{"compound": "gaseous MoO(OMe)2", "system": "name: dimethoxooxomolybdenum", "method": "CCSD(T)//ωB97X-D3(BJ)", "remark": "not checked against measurements", "vertical photodetachment energy of the anion [eV]": 1.25}
{"compound": "gaseous CH2NHMe", "system": "name: methylaminomethyl radical", "method": "CCSD(T)//ωB97X-D3(BJ)", "remark": "not checked against measurements; more diffuse functions might bind the anion more; the ion is at best metastable", "vertical photodetachment energy of the anion [eV]": 0.11}